Calculated properties

compound & symmetry & system & theory & quadrupole coupling constant C$_Q$(²⁷Al) [MHz] & net unpaired spin inside the atomic Voronoi polyhedron [electrons] \\
\hline
wurtzite AlN & P63mc & O on N's site next to Ti on Al's site, charge -1, spin 3/2, about C1 symmetry, nucleus: Al with 4 N at 1.81 to 1.90 Å, 3.2 Å from the atom with the most spin & DD-PBE0 on HSE06 geometries & -5.18 & 0.014 \\